At the r²SCAN level, S(i) in ditantalum nitride (P-31m) (S takes a site of N and pushes that atom out, under 1 bar of S2, if no compound forms) (remark: not checked against measurements; the lowest interstitial has a host atom off its site, which may take a high barrier to reach; in the undisturbed crystal it would dissolve less, bind to vacancies more strongly and perhaps move faster) shows a log₁₀ c_eq (dissolved S atoms per host atom, T = 100 °C) of -35.3, a log₁₀ c_eq (dissolved S atoms per host atom, T = 400 °C) of -22.0 and a log₁₀ c_eq (dissolved S atoms per host atom, T = 800 °C) of -15.8.
At the r²SCAN level, S(i) in Ru2Al3 (I4/mmm) (under 1 bar each of H2S and H2, if no compound forms) (remark: not checked against measurements) shows a log₁₀ c_eq (dissolved S atoms per host atom, T = 100 °C) of -36.5, a log₁₀ c_eq (dissolved S atoms per host atom, T = 400 °C) of -21.8 and a log₁₀ c_eq (dissolved S atoms per host atom, T = 800 °C) of -14.8.
According to r2SCAN+rVV10 on rescaled r2SCAN geometries, interstitial S in NbAl3 (I4/mmm) (under 1 bar each of H2S and H2, if no compound forms) (remark: not checked against measurements) has a log₁₀ c_eq (dissolved S atoms per host atom, T = 100 °C) of -55.7, a log₁₀ c_eq (dissolved S atoms per host atom, T = 400 °C) of -32.2 and a log₁₀ c_eq (dissolved S atoms per host atom, T = 800 °C) of -21.1.
At the RPBE on rescaled r2SCAN geometries level, S at a vacancy trap site in tantalum metal (P42/mnm) (the lowest of the inequivalent Ta sites, vacancies in equilibrium, under 1 bar of S2, if no compound forms) (remark: not checked against measurements; beyond the dilute limit, so only a formal value) shows a log₁₀ c_eq (dissolved S atoms per host atom, T = 100 °C) of 4.5, a log₁₀ c_eq (dissolved S atoms per host atom, T = 400 °C) of 0.1 and a log₁₀ c_eq (dissolved S atoms per host atom, T = 800 °C) of -1.9.
At the r2SCAN+rVV10 on rescaled r2SCAN geometries level, S(i) in tungsten (Pm-3n) (under 1 bar of S2, if no compound forms) (remark: not checked against measurements) shows a log₁₀ c_eq (dissolved S atoms per host atom, T = 100 °C) of -49.9, a log₁₀ c_eq (dissolved S atoms per host atom, T = 400 °C) of -30.1 and a log₁₀ c_eq (dissolved S atoms per host atom, T = 800 °C) of -20.8.
According to r2SCAN+rVV10 on rescaled r2SCAN geometries, interstitial S in TiAl3 (I4/mmm) (under 1 bar each of H2S and H2, if no compound forms) (remark: not checked against measurements) has a log₁₀ c_eq (dissolved S atoms per host atom, T = 100 °C) of -30.7, a log₁₀ c_eq (dissolved S atoms per host atom, T = 400 °C) of -18.4 and a log₁₀ c_eq (dissolved S atoms per host atom, T = 800 °C) of -12.5.